| Crystal | Symmetry | Case | Functional | Remark | Result |
|---|---|---|---|---|---|
| Ti3MnLi2O8 | P31c | - | r2SCAN+U | - | modulus of rigidity 56 GPa; tensile modulus 146 GPa |
| Ca3Al2Ge3O12 | Ia-3d | (110) surface | DFT (r2SCAN) | - | specific surface energy 1.55 J m-2 |
| Sr3Ir | Cmcm | - | rev-vdW-DF2 | - | magnetic moment per atom 0.00 μ_B/atom |
| Ni3Sn2 | Pnma | (102) surface, no spin | DFT (r2SCAN) | - | specific surface energy 1.44 J m-2 |
| Cu3Mg2Y3 | P63/mcm | - | DFT (r2SCAN) | the magnetic order is undecided | magnetic moment per atom 0.04 μ_B/atom |
| Hf3ScN4 | Pm-3m | - | r2SCAN, for the best-conducting or the mean polarisation | - | lowest plasmon energy (best-conducting or mean polarization) 2.98 eV |
| WTa | Imma | - | DFT (r2SCAN) | - | width of the photon-energy interval showing hyperbolic behaviour 0.00 eV; C*ab 2; L* value 78; CIELAB red–green component 1; b* 2; smallest principal value of ħω_p 5.73 eV |
| Bi2O2(SO3) | P1 | - | r2SCANh | - | mean atomic volume 14.5 Å³ per atom |